Calculated properties

We ran r²SCAN on W at the fcc Cu Σ19(331)[1-10] symmetric tilt grain boundary (substituting for Cu 3.3 Å from the boundary plane, one solute atom per 1.11 nm²) (remark: this method missed its lab check) and found that its E_seg vs. substitutional solute in bulk Cu (E_seg < 0: segregation favored) is -0.07 eV.